First-principles data

rev-vdW-DF2//r2SCAN+rVV10 gives EtOH adsorbed on α-cristobalite SiO2(101) with 4.9 single silanols per nm² (coverage 0.61 per nm², intact) (remark: the same calculation in r2SCAN+rVV10 missed its lab check) an adsorption energy (negative if bound) of -0.82 eV.